Calculated properties

Au2Cs3I (space group P4/mmm) by r²SCAN → mean electron effective mass 0.39 electron masses